Simulation summary

formula, symmetry, system, measured, functional, remark, theoretical band gap E_g [eV]
C8H7BrO2, P-1, -, -, r2SCAN+D3(BJ), -, 2.6
Sr2AlBiO6, I4/m, -, -, B3PW91, -, 2.7
Al₅Te₆, #12, -, -, HSE12s, -, 0.0
Pb5CdSeTe5, P3m1, -1.6% biaxial strain in the (0001) plane, -, HSE03, -, 0.7
CaRuFeP₂, #119, on the lattice of SrRuFeP2, -, SCAN, -, 0.0
NaBaCoH₆, #216, +3.38% shear strain between [110] and [001], -, DFT-HSE06, -, 4.4
La₂Au₃Al₄Ge, #115, -3% uniaxial strain along [100], -, r2SCAN+SOC, -, 0.0
Fe4Pt, I4/m, spins 120° spiral, -, DFT (LDA), -, 0.0
indium metal (In), #166, -, "In (I4/mmm): band gap = 0 eV (a metal, no gap)", DFT-HSE06, -, 0.0
UPd4Sn, F-43m, -, -, DFT-HSE06, -, 0.0
Fr₂Pt₂Br₃Cl₃, #166, -, -, DFT-r2SCAN, "doubtful: a missing or small moment may come from starting with too little spin, or none", 0.0
ScInSe2, P-3m1, -, -, DFT-r2SCAN, -, 0.0